Calculations on C11H20AuClN2 [C2/c] with r2SCAN+rVV10 yield an electron effective mass of 14.00 m0. With r2SCAN+U+rVV10, we obtain for MgNiCo5O12 [P1] an electron effective mass of 20.00 m0. Calculations on monoclinic K₂MgZr₂S₆ [C2/m, No. 12] with r2SCAN+rVV10 yield an electron effective mass of 0.93 m0. Calculations on KNaRe2O8 [C2/m] with r2SCAN meta-GGA yield an electron effective mass of 5.70 m0.